Simulation summary

a free-standing (101) film of 5 cation layers cut from tetragonal (P42/nmc) HfO2, indexed on a 3.6 × 3.6 × 5.2 Å cell, at -1.5% biaxial strain, bare by one-shot HSE06 on r2SCAN+rVV10 orbitals and geometries (remark: not checked against measurements) -> E_surf (mean of both faces, relative to the equally strained crystal) 1.09 J/m², total energy referenced to the zero-strain bulk monoclinic phase (space group P21/c) 458.8 meV per cation, ΔE_bulk of the parent crystal at the same strain vs. the strain-free m-phase (P21/c) 163.1 meV per cation